First-principles data

Compound  Symmetry  Case  Functional  Remark  E_f [eV/atom]
monoclinic MoVS₃Se  Pm, no. 6  atomically thin sheet, number of layers: 1  BEEF-vdW  doubtful: it includes the strain energy of another functional's geometry  -0.77
orthorhombic AlBP₂  Pmn2₁, no. 31  -  r2SCAN+D3(BJ)  -  -0.36
InGa4As2Sb3  R3m  -  r2SCAN  -  -0.29
cubic Pd-Al-Cd compound Pd₁₂Al₃Cd  Im3̄m, no. 229  -  PET-OMat-S (machine-learned potential)  -  -0.52
Zr5TiN6  P-6  -  MACE-MPA-0 (machine-learned potential)  -  -1.39
cubic KTlLiRhF₆  F4̄3m, no. 216  -  MS-B86bl  -  -2.08
orthorhombic rubidium copper tantalum selenide Rb₂CuTaSe₄  Fddd, no. 70  -  PET-OMat-S+D3(BJ) (machine-learned potential)  -  -0.91
monoclinic Sn₆Se₄S  C2, no. 5  -  r2SCAN  -  -0.27
tetragonal Ca-Pd-Sn compound CaPd₁₂Sn₃  P4/mmm, no. 123  -  rMS-RPBEl  doubtful: it includes the strain energy of another functional's geometry  -0.51
tetragonal gold silver germanide Au₅Ag₄Ge  P4/mmm, no. 123  -  SevenNet-l3i5 (machine-learned potential)  -  -0.02
TaPt2S3Se3  Cm  sheet, 1 layer  r2SCAN  doubtful: it includes the strain energy of another functional's geometry  -0.58
orthorhombic Ta-W-Mo compound TaWMo₂  Immm, no. 71  -  r2SCAN  -  -0.11